Simulation summary

Within SevenNet-l3i5 (machine-learned potential), Pb3SiC (Cm, #8) (remark: doubtful: it relaxed to a cell whose proportions differ from the given one's by over 8%) is found to have an arithmetic mean of the Voigt and Reuss shear moduli of 4.65 GPa, a VRH Young's modulus of 13.10 GPa, a Poisson's ratio (Voigt–Reuss–Hill average) of 0.407, a longitudinal acoustic velocity (polycrystalline average) of 1.954 km s⁻¹, a polycrystalline transverse sound velocity of 0.773 km s⁻¹ and a Debye temperature Θ_D from the average sound velocity of 85.65 K.
orthorhombic bismuth triselenide (+1.5% (001) biaxial strain, out-of-plane dimension fixed) was studied in PBEsol+D3(BJ), where its computed energy band gap equals 0.89 eV. As measured, unstrained Bi2Se3 (tetradymite type, R-3m) has a band gap of 0.28 eV.
La3CoAlS7 (P63, #173) (nonmagnetic calculation) was studied in r2SCAN, where its unit-cell parameter a equals 10.09 Å, its lattice parameter c equals 6.095 Å, its mass per unit volume equals 4.496 g/cm^3 and its mean NN distance equals 2.444 Å.
Y2TiPd6 (P6/mmm, #191) (with the lattice vectors of Y2TiCu6) was studied in PBEsol, where its density of states within about 0.2 eV of the Fermi energy equals 0.907 states/eV per atom, its spin polarisation of the electronic states near the Fermi level equals 7.28 % and its largest single-site spin moment (m_max) equals 0.579 μB.